Simulation summary

Compound & Symmetry & Case & Functional & Remark & Result \\
\hline
ZnGaAsS & R3m & Cr on Ga's site & r2SCAN, against HSE06's band edges & - & donor energy level below the bottom of the conduction band 1.65 eV; acceptor ionization energy 1.26 eV; deepest defect level measured from the nearest band edge 0.66 eV \\
ZnSnAsP & I2$_1$2$_1$2$_1$ & Cu$_{i}$ center & a hydrogen-like model (on r2SCAN's band mass) & a hydrogen-like estimate & donor energy level below the bottom of the conduction band 0.01 eV; deepest defect level measured from the nearest band edge 0.01 eV \\
Hg$_2$CdTe$_3$ & Cc & C$_{i}$ center & r2SCAN+rVV10, against HSE06's band edges & - & donor energy level below the bottom of the conduction band 0.05 eV; deepest defect level measured from the nearest band edge 0.05 eV \\
Zn$_2$Ga$_2$O$_5$ & R3m & Co$_{i}$ center & a hydrogen-like model (on r2SCAN's band mass) & a hydrogen-like estimate & donor energy level below the bottom of the conduction band 0.02 eV \\
MgO2 & Pa-3 & N on O's site & r2SCAN, against HSE06's band edges & - & donor energy level below the bottom of the conduction band 4.60 eV; deepest defect level measured from the nearest band edge 2.94 eV; acceptor ionization energy 2.94 eV; classical carrier capture barrier ΔE$_b$ 0.19 eV; acceptor-related photoluminescence band maximum ħω_max 1.27 eV \\
alpha-As$_4$S$_4$ & - & Pb$_{As}$ center & r2SCAN+rVV10, against HSE06's band edges & - & donor energy level below the bottom of the conduction band 1.45 eV; acceptor ionization energy 1.11 eV; deepest defect level measured from the nearest band edge 1.11 eV \\
Zn$_3$Mo$_2$O$_9$ & P2$_1$/m & Na$_{i}$ center & r2SCAN, against HSE06's band edges & - & donor energy level below the bottom of the conduction band 1.27 eV; deepest defect level measured from the nearest band edge 1.27 eV \\
GeSiS4 & I-4 & Co on Ge's site & r2SCAN, against HSE06's band edges & - & donor energy level below the bottom of the conduction band 2.92 eV; acceptor ionization energy 1.35 eV; deepest defect level measured from the nearest band edge 1.35 eV \\
CaMg2P2 & P-3m1 & interstitial H & r2SCAN, against HSE06's band edges & - & donor energy level below the bottom of the conduction band 0.89 eV; deepest defect level measured from the nearest band edge 0.89 eV; acceptor ionization energy 1.20 eV; ΔE$_{form}$(H_i, q = +1) at the VBM 0.64 eV \\
Nb2MoO8 & P1 & Mn on Nb's site & r2SCAN, against HSE06's band edges & - & donor energy level below the bottom of the conduction band 2.59 eV; acceptor ionization energy 1.52 eV; deepest defect level measured from the nearest band edge 1.52 eV; defect PL peak position 0.86 eV; classical carrier capture barrier ΔE$_b$ 0.20 eV \\
Cu$_2$CdGeSe$_2$S$_2$ & C2 & As$_{Se}$ center & r2SCAN, against HSE06's band edges & - & donor energy level below the bottom of the conduction band 1.16 eV; deepest defect level measured from the nearest band edge 0.12 eV; depth of the impurity acceptor level above the top of the valence band 0.12 eV \\
rhombohedral LaAlO$_3$ & R-3c & Li$_{i}$ center & r2SCAN, against HSE06's band edges & - & donor energy level below the bottom of the conduction band 0.43 eV; deepest defect level measured from the nearest band edge 0.43 eV \\